Calculated properties

rhombohedral SrAl<sub>2</sub>Sb<sub>2</sub>O<sub>7</sub> (space group No. 155) was studied in DFT-r2SCAN, where its elastic constant C<sub>11</sub> equals 130 GPa, its elastic constant C<sub>12</sub> equals 63.4 GPa, its elastic constant C<sub>13</sub> equals 27.9 GPa, its elastic constant C<sub>33</sub> equals 101 GPa, its elastic constant C<sub>44</sub> equals 17.4 GPa and its elastic constant C<sub>14</sub> equals 2.5 GPa.

monoclinic TiV<sub>3</sub>O<sub>8</sub> (space group No. 9) was studied in r2SCAN+U and HSE06, where its elastic constant C<sub>44</sub> equals 59.2 GPa, its elastic constant C<sub>55</sub> equals 50.2 GPa, its elastic constant C<sub>66</sub> equals 53.9 GPa, its elastic constant C<sub>15</sub> equals -3.8 GPa, its elastic constant C<sub>25</sub> equals -8.1 GPa and its elastic constant C<sub>35</sub> equals -9.0 GPa.

Within DFT-r2SCAN, tetragonal Cu<sub>2</sub>MgTiSe<sub>4</sub> (space group No. 121) is found to have an elastic constant C<sub>11</sub> of 82.3 GPa, an elastic constant C<sub>12</sub> of 59.3 GPa, an elastic constant C<sub>13</sub> of 55.5 GPa, an elastic constant C<sub>33</sub> of 78.6 GPa, an elastic constant C<sub>44</sub> of 20.7 GPa and an elastic constant C<sub>66</sub> of 26.0 GPa.

Within DFT-r2SCAN, Na2ZnGeO4 (space group Pc) is found to have an elastic constant C<sub>46</sub> of -0.9 GPa.

Within DFT-r2SCAN, rhombohedral CaBiO<sub>3</sub> (space group No. 146) is found to have an elastic constant C<sub>11</sub> of 178 GPa, an elastic constant C<sub>12</sub> of 94.5 GPa, an elastic constant C<sub>13</sub> of 63.2 GPa, an elastic constant C<sub>33</sub> of 119 GPa, an elastic constant C<sub>44</sub> of 50.4 GPa and an elastic constant C<sub>14</sub> of -3.1 GPa.

trigonal BaCoRuO<sub>6</sub> (space group No. 149) was studied in r2SCAN+U and HSE06, where its elastic constant C<sub>11</sub> equals 214 GPa, its elastic constant C<sub>12</sub> equals 112 GPa, its elastic constant C<sub>13</sub> equals 55.7 GPa, its elastic constant C<sub>33</sub> equals 113 GPa, its elastic constant C<sub>44</sub> equals 33.9 GPa and its elastic constant C<sub>15</sub> equals -17.8 GPa.

Within r2SCAN+U and HSE06, rhombohedral CrTa<sub>3</sub>(PO<sub>4</sub>)<sub>6</sub> (space group No. 146) is found to have an elastic constant C<sub>11</sub> of 144 GPa, an elastic constant C<sub>12</sub> of 22.5 GPa, an elastic constant C<sub>13</sub> of 50.0 GPa, an elastic constant C<sub>33</sub> of 74.9 GPa, an elastic constant C<sub>44</sub> of 59.0 GPa and an elastic constant C<sub>14</sub> of -12.1 GPa.

Within r2SCAN+rVV10 and HSE06, MnInAlSe4 (space group I-4) is found to have an elastic constant C<sub>11</sub> of 50.3 GPa, an elastic constant C<sub>12</sub> of 24.3 GPa, an elastic constant C<sub>13</sub> of 32.9 GPa, an elastic constant C<sub>33</sub> of 52.6 GPa, an elastic constant C<sub>44</sub> of 27.6 GPa and an elastic constant C<sub>66</sub> of 21.4 GPa.

Within DFT-r2SCAN, Rb4CdV5O15Cl (space group P4) is found to have an elastic constant C<sub>16</sub> of 1.2 GPa.

cubic ordered ZnSe<sub>0.25</sub>S<sub>0.75</sub> (space group No. 215) was studied in DFT-r2SCAN, where its elastic constant C<sub>11</sub> equals 103 GPa, its elastic constant C<sub>12</sub> equals 61.1 GPa and its elastic constant C<sub>44</sub> equals 47.5 GPa.

Within DFT-r2SCAN, rhombohedral magnesium hafnate (MgHfO<sub>3</sub>) (space group No. 161) is found to have an elastic constant C<sub>11</sub> of 315 GPa, an elastic constant C<sub>12</sub> of 125 GPa, an elastic constant C<sub>13</sub> of 101 GPa, an elastic constant C<sub>33</sub> of 273 GPa, an elastic constant C<sub>44</sub> of 102 GPa and an elastic constant C<sub>14</sub> of 4.6 GPa.

Cu2BeSnSe4 (space group I-4) was studied in DFT-r2SCAN, where its elastic constant C<sub>16</sub> equals 0.6 GPa.